DFT-r2SCAN gives LuGaSeS (R3m) a net magnetic moment of 0.0 μB per atom. DFT-PBEsol predicts that Ti2Sn (P63/mmc) has a net magnetic moment of 0.0 μB per atom. DFT-r2SCAN predicts that the Pd-Pb compound Pd5Pb8 (Pm-3m, #221) has a net magnetic moment of 0.0 μB per atom. r²SCAN+rVV10 predicts that BaPb2P2 (P-3m1) has a net magnetic moment of 0.0 μB per atom.